{"formula": "tetragonal sodium cadmium titanium oxide (Na2CdTiO4)", "sg": "I-4, No. 82", "case": "(100) slab, 5.1 Å film", "xc": "PBEsol", "surface energy [J/m2]": 0.70}
{"formula": "titanium bismuth nitride (Ti6Bi2N)", "case": "(0001)-oriented film, about 14 Å thick (on the ordered crystal's own axes), with Sb for the outermost Bi", "xc": "PBEsol", "net moment [μB/atom]": 0.10}
{"formula": "ZrTi2SnSe8", "case": "sheet", "xc": "LAK", "theoretical widest gap near the Fermi level [eV]": 0.280, "theoretical gap between filled and empty levels [eV]": 0.280}
{"formula": "orthorhombic GaAsO4(110) surface", "sg": "C2221, No. 20", "case": "5.0 Å film", "xc": "r2SCAN", "electron affinity [eV]": 4.46}
{"formula": "RhPt8Pd2", "sg": "C2/m", "case": "(100) surface, 13.6 Å film", "xc": "HSE06", "theoretical band gap [eV]": 0.00}
{"formula": "Au2Ga2Sb", "sg": "P63/mmc", "case": "(0001) surface, 12.8 Å film", "xc": "PET-OMat-S (machine-learned potential)", "surface energy [J/m2]": 0.46}
{"formula": "cubic lanthanum antimonide (La3Sb)", "sg": "Pm-3m, No. 221", "xc": "N12", "density of states within about 0.4 eV of the Fermi level [states/eV per atom]": 1.461}
{"formula": "monoclinic Cu2ZnGeS2Te2", "sg": "C2, No. 5", "case": "Se_{S} defect, 1 in 8", "xc": "LDA", "theoretical gap between filled and empty levels [eV]": 0.058}
{"formula": "Ni4CuAl5", "sg": "P4/mmm", "xc": "PBEsol", "volume [Å³/atom]": 12.0}
{"formula": "tetragonal intermetallic FeCoAl2", "sg": "P4/mmm, No. 123", "case": "under +2.25% of biaxial strain in the (001) plane", "xc": "PBEsol", "density of states within about 0.4 eV of the Fermi level [states/eV per atom]": 0.809, "spin polarisation near the Fermi level [%]": -38.64, "largest spin moment on one atom [μB]": 0.574}
{"formula": "SnSeTe", "sg": "Pnma", "case": "(110) surface, 7.8 Å film", "xc": "PBEsol", "surface energy [J/m2]": 0.29}
{"formula": "monoclinic Ge11SiC4", "sg": "Pm, No. 6", "case": "B_{C} defect (site 1 of 4), 1 in 8", "xc": "PBEsol", "theoretical gap between filled and empty levels [eV]": 0.000}
{"formula": "mercury zinc sulfide (HgZnS2)", "case": "(110)-oriented film, about 8 Å thick (on the ordered crystal's own axes), with Te for the outermost S", "xc": "HSE06", "theoretical band gap [eV]": 2.35}
{"formula": "hexagonal niobium copper carbide (Nb2CuC)", "sg": "P63/mmc, No. 194", "case": "V_{Nb}^0 defect, 32-atom cell, from the pure elements", "xc": "optB86b-vdW", "remark": "doubtful: it includes the strain energy of another functional's geometry", "defect formation energy [eV]": 3.51}
{"formula": "hexagonal intermetallic La3Rh2NiSn3(10-10) surface", "sg": "P-62m, No. 189", "case": "12.9 Å film", "xc": "r2SCAN", "work function [eV]": 2.52}
{"formula": "tetragonal intermetallic Ru2Ni3CuAl6", "sg": "P4mm, No. 99", "case": "V_{Ru}^0 defect (site 2 of 2), 48-atom cell", "xc": "r2SCAN", "density of states within about 0.4 eV of the Fermi level [states/eV per atom]": 0.372}